According to DFT (r2SCAN), CaCuMg14O16 (Pmmm, no. 47) (for T = 300 K) has a lattice thermal conductivity κL of 18 W/(m K), a lattice thermal conductivity κl in the absence of isotopic disorder of 19 W/(m K), a phonon thermal conductivity for a grain size of 100 nm of 8.2 W/(m K), a lattice contribution to the thermal diffusivity of 5.6 mm²/s, an isochoric heat capacity Cv of 3.26 MJ/(m³ K) and a heat-capacity-weighted mean anharmonic linewidth relative to frequency (%) of 1.3.

At the DFT (r2SCAN) level, SrCuCrS3 (P21/m, no. 11) (for T = 600 K) shows a phononic part of the thermal conductivity for heat flow along the crystallographic a axis of 1.0 W/(m K), a κph ∥ b of 2.1 W/(m K) and a LTC along the c-axis of 1.3 W/(m K).

According to r²SCAN+rVV10, BaPdS2 (Cmcm, no. 63) (for T = 300 K) has a phononic part of the thermal conductivity for heat flow along the crystallographic a axis of 1.9 W/(m K), a κph ∥ b of 1.9 W/(m K) and a LTC along the c-axis of 2.9 W/(m K).

According to r²SCAN+U, VO2 (C2/c, no. 15) (for T = 600 K) has a lattice thermal conductivity κL of 7.0 W/(m K), a lattice thermal conductivity κl in the absence of isotopic disorder of 7.0 W/(m K), a phonon thermal conductivity for a grain size of 100 nm of 5.5 W/(m K), a lattice contribution to the thermal diffusivity of 2.2 mm²/s, an isochoric heat capacity Cv of 3.15 MJ/(m³ K) and a heat-capacity-weighted mean anharmonic linewidth relative to frequency (%) of 2.3.

According to r²SCAN+rVV10, calcioaravaipaite (Ca2PbAlF9) (for T = 300 K) has a phononic part of the thermal conductivity for heat flow along the crystallographic a axis of 1.6 W/(m K), a κph ∥ b of 1.6 W/(m K) and a LTC along the c-axis of 1.1 W/(m K).

At the DFT (r2SCAN) level, La2O2(SeO4) (C2/c) (at 600 K) shows a phononic part of the thermal conductivity for heat flow along the crystallographic a axis of 1.5 W/(m K), a κph ∥ b of 2.2 W/(m K) and a LTC along the c-axis of 2.4 W/(m K).

According to DFT (r2SCAN), KErW2O8 (C2/c, no. 15) (for T = 300 K) has a lattice thermal conductivity κL of 2.6 W/(m K), a lattice thermal conductivity κl in the absence of isotopic disorder of 2.6 W/(m K), a phonon thermal conductivity for a grain size of 100 nm of 2.1 W/(m K), a lattice contribution to the thermal diffusivity of 1.1 mm²/s, an isochoric heat capacity Cv of 2.42 MJ/(m³ K) and a heat-capacity-weighted mean anharmonic linewidth relative to frequency (%) of 2.0.

At the r²SCAN+U level, NiCoGeO4 (Imma) (at 300 K) shows a phononic part of the thermal conductivity for heat flow along the crystallographic a axis of 28 W/(m K), a κph ∥ b of 30 W/(m K) and a LTC along the c-axis of 28 W/(m K).

According to r²SCAN+U, LuWO4 (P2/c) (at 300 K) has a phononic part of the thermal conductivity for heat flow along the crystallographic a axis of 7.5 W/(m K), a κph ∥ b of 4.5 W/(m K) and a LTC along the c-axis of 7.7 W/(m K).

According to r²SCAN+rVV10, RhBr3 (C2/m, no. 12) (for T = 600 K) has a lattice thermal conductivity κL of 2.5 W/(m K), a lattice thermal conductivity κl in the absence of isotopic disorder of 2.5 W/(m K), a phonon thermal conductivity for a grain size of 100 nm of 1.9 W/(m K), a lattice contribution to the thermal diffusivity of 1.6 mm²/s, an isochoric heat capacity Cv of 1.58 MJ/(m³ K) and a heat-capacity-weighted mean anharmonic linewidth relative to frequency (%) of 2.0.

At the DFT (r2SCAN) level, Cu2O3 (Fdd2, no. 43) (for T = 300 K) shows a phononic part of the thermal conductivity for heat flow along the crystallographic a axis of 37 W/(m K), a κph ∥ b of 30 W/(m K) and a LTC along the c-axis of 16 W/(m K).

At the r²SCAN+rVV10 level, CdIn2Se4 (I-42m, no. 121) (for T = 600 K) shows a lattice thermal conductivity κL of 2.0 W/(m K), a lattice thermal conductivity κl in the absence of isotopic disorder of 2.0 W/(m K), a phonon thermal conductivity for a grain size of 100 nm of 1.5 W/(m K), a lattice contribution to the thermal diffusivity of 1.4 mm²/s, an isochoric heat capacity Cv of 1.44 MJ/(m³ K) and a heat-capacity-weighted mean anharmonic linewidth relative to frequency (%) of 2.7.

At the DFT (r2SCAN) level, Ba3SrBiO6 (R-3, no. 148) (for T = 300 K) shows a phononic part of the thermal conductivity for heat flow along the crystallographic a axis of 1.1 W/(m K), a κph ∥ b of 1.1 W/(m K) and a LTC along the c-axis of 1.5 W/(m K).

According to DFT (r2SCAN), Ti4GeSi7 (P-1) (at 600 K) (remark: metallic, and in good metals electrons carry most of the heat; by PBEsol, their part is 39 W/(m K) at 300 K; the lattice part leaves out scattering by electrons, so may be too high) has a lattice thermal conductivity κL of 7.7 W/(m K), a lattice thermal conductivity κl in the absence of isotopic disorder of 8.0 W/(m K), a phonon thermal conductivity for a grain size of 100 nm of 6.0 W/(m K), a lattice contribution to the thermal diffusivity of 2.8 mm²/s, an isochoric heat capacity Cv of 2.76 MJ/(m³ K) and a heat-capacity-weighted mean anharmonic linewidth relative to frequency (%) of 1.1.

According to DFT (r2SCAN), La3(TeO6)(BO3) (P63, no. 173) (for T = 300 K) has a phononic part of the thermal conductivity for heat flow along the crystallographic a axis of 2.3 W/(m K), a κph ∥ b of 2.3 W/(m K) and a LTC along the c-axis of 3.2 W/(m K).

At the DFT (r2SCAN) level, AgB3O5 (Pna21) (at 300 K) shows a lattice thermal conductivity κL of 2.2 W/(m K), a lattice thermal conductivity κl in the absence of isotopic disorder of 2.3 W/(m K), a phonon thermal conductivity for a grain size of 100 nm of 2.1 W/(m K), a lattice contribution to the thermal diffusivity of 0.93 mm²/s, an isochoric heat capacity Cv of 2.40 MJ/(m³ K) and a heat-capacity-weighted mean anharmonic linewidth relative to frequency (%) of 1.8.